| Compound | Space group | Theory | Result | experiment |
|---|---|---|---|---|
| LiFeSe$_{4}$O$_{10}$ | Pnc2, No. 30 | r2SCAN+U | calculated density 4.24 g/cm³; ΔE vs. competing phases 3 meV/atom | - |
| EuAu5 | P6/mmm | DFT-r2SCAN | calculated density 14.97 g/cm³; ΔE vs. competing phases 4 meV/atom; cohesion energy 3.69 eV atom⁻¹; density of states at the Fermi level 0.41 per eV per atom | - |
| CoFeF$_{6}$ | P2$_{1}$/c, No. 14 | r2SCAN+U | average volume per atom 12.4 A^3/atom | - |
| FeAl$_{3}$ | P4$_{2}$/mnm, No. 136 | DFT-r2SCAN | total magnetic moment per atom 0.00 μB per atom | - |
| TlBiO$_{2}$Br | P4/mmm, No. 123 | r2SCAN+rVV10 | calculated density 8.82 g/cm³; cohesion energy 3.57 eV atom⁻¹ | - |
| Ta2NSe2 | P-3m1 | r2SCAN+rVV10 | calculated density 10.25 g/cm³; ΔE vs. competing phases 130 meV/atom; cohesion energy 6.38 eV atom⁻¹; density of states at the Fermi level 0.30 per eV per atom | - |
| alpha-AlAsO$_{4}$ | - | DFT-r2SCAN | shear modulus of elasticity 27 GPa; modulus of elasticity in tension 64 GPa | - |
| BaSrHf2O6 | No. 121 | DFT-HSE06 | computed smallest valence-to-conduction band separation at the same k-point 5.52 eV; calculated density 7.97 g/cm³; ΔE vs. competing phases 13 meV/atom | - |
| Tl$_{3}$Fe$_{5}$O$_{9}$ | C2, No. 5 | DFT-r2SCAN | enthalpy of formation -1.38 eV atom⁻¹ | - |
| VW$_{2}$MoB$_{6}$ | Amm2, No. 38 | DFT-r2SCAN | bulk modulus K 329 GPa | - |
| Cu2ScF7 | I4/mmm | DFT-r2SCAN | computed smallest valence-to-conduction band separation at the same k-point 2.13 eV | - |
| FeCoNiP | I$\bar{4}$, No. 82 | DFT-r2SCAN | total magnetic moment per atom 0.95 μB per atom | - |
| LiCuO | Cmme, No. 67 | DFT-r2SCAN | calculated density 4.73 g/cm³; ΔE vs. competing phases 41 meV/atom; cohesion energy 4.03 eV atom⁻¹ | - |
| Li2ZnO2 | I-4 | DFT-HSE06 | computed smallest valence-to-conduction band separation at the same k-point 4.17 eV; calculated density 3.80 g/cm³ | - |
| NaCl-type EuSe | - | DFT-HSE06 | enthalpy of formation -2.24 eV atom⁻¹ | formation enthalpy -450.4 kJ/mol (298 K) |
| CsNa$_{2}$Pb$_{2}$Cl$_{7}$ | I4/mmm, No. 139 | HSE06, on PBEsol's cells | HSE06 band gap volume deformation potential 2.27 eV; pressure coefficient of the HSE06 band gap -118.1 meV per GPa | - |